Compound  Space group  System  Theory  Remark  Result
α-AgGaO2  R-3m  -  DFT-PBEsol  doubtful  mh* (harmonic average over directions) 0.650 m_0
strontium metatantalate (SrTa2O6)  #12  ε_biax = +1.5% in the (100) plane  GLLB-SC  doubtful  mh* (harmonic average over directions) 1.599 m_0
CuMg2GaTe4  I-42m  -  DFT-PBEsol  -  mh* (harmonic average over directions) 0.257 m_0
Mg2AsBiO6  R3  -  DFT-PBEsol  -  mh* (harmonic average over directions) 2.531 m_0; VRH shear modulus G 66.88 GPa; Young's modulus (Voigt–Reuss–Hill average) 173.2 GPa; C11 255.0 GPa; C12 107.1 GPa
C4H20B4Cl2N2O6  #2  +2.4% uniaxial strain parallel to [010]  r2SCAN+D3(BJ)  doubtful  mh* (harmonic average over directions) 6.433 m_0
cubic Pb2ScTaO6  Fm-3m  -  DFT (r2SCAN)  -  mh* (harmonic average over directions) 0.502 m_0
HfSrN2O8  #147  -  hybrid DFT (HSE06)  doubtful  mh* (harmonic average over directions) 1.726 m_0
SnMgLi2Se4  #82  -  TASK  -  mh* (harmonic average over directions) 0.775 m_0